Simulation summary

We ran DFT-r2SCAN on a Ga atom (bonded to 4 O; 3.32 Å from the defect) at an O vacancy holding two H (charge +2; as one H on metal and a hydroxyl; the missing O was bonded to 3 In and 1 Zn; nearest metals In at 1.8 Å, Zn at 2.0 Å, In at 2.4 Å, In at 2.6 Å and Ga at 3.5 Å) in InGaZnO4 in the amorphous state (remark: such values missed their lab check; a learned potential made the glass; includes a lasting rearrangement of the glass; the sign means little, as η is near 1) and found that its quadrupole coupling C_Q of ⁷¹Ga is -15.0 MHz and its field-gradient asymmetry η is 0.92.